Calculated properties

compound  case  functional  remark  Bader charge on the reacting C atom in the transition state [e]  Bader charge on the reacting H atom in the transition state [e]
bare ruthenium(0001)  reaction Ru(tmm)(CO)3 → C7H5O3Ru* + H* (by C-H scission; Ru(tmm)(CO)3 = tricarbonyl(trimethylenemethane)ruthenium) at a full inhibitor layer of methanesulfonic acid (bound by MeSO3H → CH3SO3* + ½ H2; 5.7 per nm²), supercell area of 1.57 nm²  r²SCAN+rVV10  an inhibitor lifts off the surface, over an unknown barrier; includes a rearrangement of the surface; the inhibitors move aside, over an unknown barrier  -0.26  -0.03